Simulation summary

compound; symmetry; case; theory; remark; result
LuScSi2O7; C2/c, monoclinic; -; r2SCAN; -; "lattice constant a 10.29 Å; lattice constant b 8.700 Å; lattice constant c 6.657 Å; density 4.840 g/cm³; mean distance to the nearest neighbour 1.721 Å; β of the conventional cell 116.6 °"
Mn3Co3Sn2; P4mm, tetragonal; ε_[100] = +0.75%, uniaxial; SevenNet-l3i5 (machine-learned potential); not the ground state; volume 13.7 Å³ per atom
AlVAs2I2; Amm2, orthorhombic; ε_[100] = -3%, uniaxial; PBE+D3(BJ); -; theoretical band gap 0.00 eV
Ni4SiGe3; Pm, monoclinic; (001) plane strained biaxially by +2%; PBEsol; -; "density of states within about 0.2 eV of the Fermi level 0.273 states/eV per atom; energy relative to the unstrained cell 7.425 meV/atom; mean in-plane stress, positive in tension 4.492 GPa"